Calculated properties

Crystal  Space group  Functional  Sunlight absorbed by an opaque piece [%]  Daylight through a 10 nm film [%]  Width of hyperbolic range [eV]  Mean interband ε2 from 800 to 2500 nm
Ca2As  I4/mmm  r2SCAN+rVV10  70  62  0.00  3.1
NbAs2  C2/m  r²SCAN  52  20  0.00  15
Ca3Ag3Sb2As  P-62m  r²SCAN  58  26  0.00  4.0
LaPdAs  P63/mmc  r²SCAN  54  27  0.00  5.1
Ag8OF6  R-3  r²SCAN  81  70  0.00  2.2
Sr2SnN2  Cmce  r²SCAN  70  70  1.03  1.9
HgSe  P42/mnm  r2SCAN+rVV10  72  54  0.00  3.7
TaRuAu  I4mm  r²SCAN  45  11  0.00  25